[hybrid DFT (HSE06)] cubic Na3PSe4 (I-43m): computed VBM–CBM gap = 2.16 eV
[hybrid DFT (HSE06)] Ca3 N1 Sb1 (P63/mmc, hexagonal): computed VBM–CBM gap = 1.23 eV